Computed values

crystal & symmetry & system & method & remark & substitution energy [eV] \\
\hline
Ag2ZnSnS4 & I-42m & Cu substituting for Ag, 1 in 8 & DFT-PBEsol & - & -0.35 \\
monoclinic V5Al & C2/m, #12 & titanium substitutional on vanadium (Ti_{V}) (site 2 of 3), 1 out of 20 & PET-OMAD-S (machine-learned potential) & - & 0.07 \\
RaAgSF & P4/nmm & Zn substituting for Ag, 1 in 8 & DFT (r2SCAN) & - & 0.65 \\
trigonal ZnS & P3m1, #156 & tin substitutional on sulfur (Sn_{S}) (site 8 of 8), 1 out of 24 & MACE-MPA-0 (machine-learned potential) & - & 3.89 \\
Mg3Cd2Zn3S8 & Pm & Sb substituting for Mg (site 3 of 3), 1 in 6 & DFT (LDA) & doubtful: it includes the strain energy of another functional's geometry & 4.41 \\
triclinic AsNbO4 & P-1, #2 & tin substitutional on arsenic (Sn_{As}), 1 out of 6 & rVV10 & - & 0.45 \\
tetragonal ZrP2S6 & P4_2/m, #84 & lead substitutional on phosphorus (Pb_{P}), 1 out of 8 & DFT (r2SCAN) & - & 2.59 \\
ScTe & P63/mmc & Se substituting for Te (site 2 of 2), 1 in 16 & hybrid DFT (HSE06) & - & -0.68 \\
orthorhombic Sr2Ag4ZnSn3 & C222, #21 & barium substitutional on strontium (Ba_{Sr}), 1 out of 6 & DFT-PBEsol & - & -0.12 \\
monoclinic Sc3Cu2Ga9 & C2/m, #12 & zirconium substitutional on scandium (Zr_{Sc}) (next to 2 Cu and 10 Ga), 1 out of 6 & DFT (r2SCAN) & - & 0.30 \\
SrLa2ZrO6 & R3 & V substituting for Zr, 1 in 4 & hybrid DFT (HSE06) & - & 3.44 \\
rhombohedral TiSn3S7Se & R3m, #160 & aluminum substitutional on tin (Al_{Sn}), 1 out of 6 & hybrid DFT (HSE06) & doubtful: it includes the strain energy of another functional's geometry & -0.58 \\
chalcopyrite CuAlSe2 & I-42d, #122 & bromine substitutional on selenium (Br_{Se}), 1 out of 16 & optB88-vdW & doubtful: it includes the strain energy of another functional's geometry & 1.64 \\
trigonal TaSi2 & P3_212, #153 & tin substitutional on tantalum (Sn_{Ta}), 1 out of 9 & DFT (r2SCAN) & - & 5.69 \\
CrB-type YSi & Cmcm, #63 & hafnium substitutional on yttrium (Hf_{Y}), 1 out of 16 & DFT-PBEsol & - & 0.53 \\
trigonal BaCu2GeSe4 & P3_121, #152 & mercury substitutional on copper (Hg_{Cu}), 1 out of 6 & SevenNet-l3i5 (machine-learned potential) & - & 0.29 \\
Rh3AuZn4 & Pmmm & Cd substituting for Au, 1 in 4 & DFT (r2SCAN) & - & 0.50 \\
tetragonal MgIn8 & I4/mmm, #139 & copper substitutional on magnesium (Cu_{Mg}), 1 out of 4 & DFT-PBEsol & doubtful & 1.00 \\
YNbSi & P4/nmm & Sc substituting for Nb, 1 in 8 & DFT (r2SCAN) & - & 0.08 \\
monoclinic Cs2PdBi2 & C2/c, #15 & potassium substitutional on cesium (K_{Cs}) (18-fold site), 1 out of 12 & MACE-MPA-0 (machine-learned potential) & - & 0.32 \\
rhombohedral Mg5Al9 & R-3m, #166 & silicon substitutional on aluminum (Si_{Al}) (site 1 of 3), 1 out of 36 & MACE-MPA-0 (machine-learned potential) & - & 0.27 \\
cubic ZrTiZn4 & F-43m, #216 & indium substitutional on zinc (In_{Zn}), 1 out of 16 & hybrid DFT (HSE06) & - & 0.32 \\
tetragonal Zr2TiGeO8 & I-4, #82 & antimony substitutional on germanium (Sb_{Ge}), 1 out of 4 & DFT-PBEsol & - & 2.94 \\
orthorhombic Sc5Si2Te & Fmmm, #69 & selenium substitutional on tellurium (Se_{Te}), 1 out of 4 & hybrid DFT (HSE06) & - & -0.19 \\